1. WC-type NbN, (10$\bar{1}$0) slab: GGA-PBEsol surface energy 2.86 J/m²
2. Mn$_{4}$C (Pm$\bar{3}$m, no. 221): r²SCAN net moment 1.10 μB per atom
3. Cu5S4 (R3m): r2SCAN+rVV10 volume 16.1 Å³ per atom
4. Rh$_{16}$Pt$_{7}$Ge (Cm, no. 8), (10$\bar{1}$) slab: r²SCAN surface energy 2.40 J/m²
5. Pb$_{31}$CrSe$_{32}$ (Fmm2, no. 42): r2SCAN+rVV10 density 8.15 g/cm³, energy above competing phases 16 meV/atom, cohesive energy 3.57 eV/atom
6. FeCo$_{5}$Ga$_{4}$ (P4/mmm, no. 123): r²SCAN net moment 0.50 μB per atom
7. Cu$_{9}$Si (Cmmm, no. 65): r²SCAN calculated band gap 0.00 eV
8. Ba$_{3}$Rh$_{2}$Zn$_{7}$ (I4/mmm, no. 139): r²SCAN bulk modulus 44 GPa
9. Sr$_{15}$CaNb$_{8}$O$_{24}$N$_{8}$ (Cm, no. 8): HSE calculated band gap 1.51 eV
10. CdIn2Te4 (R-3m): r2SCAN+rVV10 density 6.77 g/cm³, cohesive energy 2.75 eV/atom, states at Fermi level 0.247 per eV per atom [measured: CdIn2Te4 (defect chalcopyrite, I-4): density 5.9 g/cm³]
11. Lu$_{7}$Bi$_{8}$ScO$_{32}$ (I222, no. 23): B3LYP energy of formation -2.05 eV per atom
12. Sr$_{3}$Ga$_{2}$O$_{6}$ (P2$_{1}$, no. 4): r2SCAN+rVV10 mean electron mass 0.41 electron masses